Simulation summary

Task: estimate the rev-vdW-DF2 result for the reaction H2* → 2 H* on Si-terminated tetragonal MoSi2(112) precovered with 14.5 O per nm² (slab cell with a surface area of 1.24 nm²) (remark: this method missed its lab check on clean surfaces' barriers; the surface itself rearranges; the layer has a lower arrangement that the search missed; may include a further rebuilding of the surface).
Answer: activation energy (Ea) relative to the adsorbed reactant state 1.10 eV and transition-state energy relative to the separately adsorbed products 2.18 eV

Task: estimate the r²SCAN on HSE06 geometries result for the vacancy–W complex (V_{Ga}–W_{In}) in monoclinic indium gallium zinc oxide [P2/m] (Ga and Zn ordered in rows, charge +2, spin 1, on the In site with 6 O at a mean 2.19 Å, about C1 symmetry, nucleus: O with 2 Zn at 1.96 to 1.97 Å and 1 Ga at 2.16 Å, with the most spin).
Answer: quadrupolar coupling constant χ of oxygen-17 -12.6 MHz and Voronoi spin population of the atom 0.793 electrons

Task: estimate the HISS + one-dimensional multiphonon theory with HSE06 coupling result for a Re atom occupying a Hf lattice site in monoclinic hafnium(IV) oxide [P21/c] (total magnetic moment 2 μB for q = +1 and 3 μB for q = 0) (remark: a lower electronic state was found; the host also self-traps holes; from an extrapolated curve; depends on where the coupling is taken; such values missed their lab check badly, and real capture can be far faster).
Answer: hole-capture cross section of the 0 charge state at 300 K, direct multiphonon process 3.5e-23 cm²

Task: estimate the G0W0 from r²SCAN + r²SCAN relaxation energies result for a Mo atom occupying an Al lattice site in YAG (yttrium aluminium garnet) [Ia-3d] (16a site, CN = 6 (O), d_avg = 1.92 Å) (remark: less sure for a partly filled d or f shell; an unsure finite-size correction; the host's gap may be too narrow; not converged with the cell's size; not checked against measurements).
Answer: charge-state transition level (+2/+3) referenced to the VBM 1.99 eV